Within RPBE, TiLi2Al (space group Fm-3m) is found to have an elastic tensor component C$_{44}$ of 71.73 GPa, an isotropic Poisson ratio (VRH) of 0.193, a polycrystalline longitudinal sound velocity of 6.996 km s⁻¹, a polycrystalline transverse sound velocity of 4.314 km s⁻¹ and a Debye characteristic temperature from elastic data of 568.7 K.
Within SevenNet-0 (machine-learned potential), Li$_{2}$Pt$_{4}$BiAsO$_{8}$ (space group P4mm) is found to have a minimum optical phonon frequency ω$_{min}$ at the Γ point (imaginary modes negative) of 54.01 cm⁻¹.
Within EAM (force field), AgNiAl$_{2}$ (space group R3m) (remark: doubtful: it relaxed to a cell whose proportions differ from the given one's by over 8%) is found to have a B$_{0}$ of 107 GPa.
Au$_{4}$Ga$_{4}$SSe$_{7}$ (space group P3m1) was studied in MACE-MPA-0 (machine-learned potential) (remark: doubtful: it includes the strain energy of another functional's geometry), where its formation energy equals -0.12 eV atom⁻¹.
Within PBE, Cu$_{2}$ZnSnS$_{3}$Se (space group P1) (remark: doubtful: the gap is so narrow that the bands may be crossed or inverted) is found to have a theoretical bandgap of 0.10 eV.
Rb2Sn2H5Br (space group P4/mmm) was studied in r2SCAN (remark: doubtful), where its DOS near E$_{F}$ (about ±0.2 eV) equals 0.062 states/eV per atom.
Within r2SCAN, TiCu (space group R$\bar{3}$m) is found to have a DOS near E$_{F}$ (about ±0.2 eV) of 1.082 states/eV per atom.
Rb$_{2}$MnTe$_{2}$ (space group Ibam) was studied in PBEsol, where its CBM effective mass equals 4.99 m_e.
Within LDA, LiYPCl (space group R3m) ((0001) in-plane biaxial strain of +0.75%) is found to have an orientationally averaged effective hole mass (harmonic average) of 1.738 m_e.
Within LDA, Mn$_{2}$Fe$_{3}$Ni$_{7}$ (space group Fmmm) ((001) in-plane biaxial strain of +0.5%) is found to have a DOS near E$_{F}$ (about ±0.4 eV) of 1.252 states/eV per atom, a near-E$_{F}$ spin polarization of -0.92 % and a largest on-site spin moment of 2.512 μB.
Within PBEsol, Pb$_{5}$SSe$_{4}$ (space group I4/mmm) ((110) in-plane biaxial strain of -1.5%) is found to have a lattice parameter a of 4.263 Å, a cell parameter along the c axis of 29.86 Å, a volumetric mass density of 8.471 g/cm^3, an average nearest-neighbour interatomic distance of 2.962 Å, a minimum first-shell coordination distance d$_{min}$ of Pb of 2.913 Å and a largest Pb–ligand distance in the first coordination shell of 3.042 Å.
Within rev-vdW-DF2, tin selenide (space group P6$_{3}$/mmc) is found to have a DOS near E$_{F}$ (about ±0.2 eV) of 0.174 states/eV per atom, an average Fermi velocity of 6.051 10⁵ m/s, a VRH shear modulus G of 21.04 GPa, a Hill-averaged Young's modulus of 54.80 GPa, a total-energy difference E − E_Pnma of 64.85 meV per atom and an isotropic Poisson ratio (VRH) of 0.302. Experimentally, SnSe (Pnma) has a shear modulus of 9.7 GPa (ultrasonic pulse echo) and a Young's modulus of 26.4 GPa (ultrasonic pulse echo). Experimentally, SnSe (α, Pnma) has a Poisson's ratio of 0.22.
Within r2SCAN+D3(BJ), Ga$_{2}$TeSe (space group P3m1) is found to have an elastic tensor component C$_{13}$ of 9.72 GPa, an elastic tensor component C$_{33}$ of 23.70 GPa and an elastic tensor component C$_{44}$ of 9.55 GPa.
SnSi$_{2}$Ge$_{3}$ (space group Imm2) (+1% [001] uniaxial strain) was studied in PBEsol, where its energy relative to the unstrained structure equals 0.634 meV per atom and its axial stress under uniaxial loading (tensile positive) equals 0.910 GPa.
Within PET-OMAD-S (machine-learned potential), In2SbP (space group P-4m2) is found to have a VRH shear modulus G of 23.45 GPa, a Hill-averaged Young's modulus of 61.02 GPa, an elastic tensor component C$_{11}$ of 90.67 GPa, an elastic tensor component C$_{12}$ of 23.00 GPa, an elastic tensor component C$_{13}$ of 40.13 GPa and an elastic tensor component C$_{33}$ of 72.30 GPa.
Si$_{7}$C$_{6}$Ge (space group Cm) (4 GPa) was studied in PBEsol, where its DOS near E$_{F}$ (about ±0.4 eV) equals 0.161 states/eV per atom.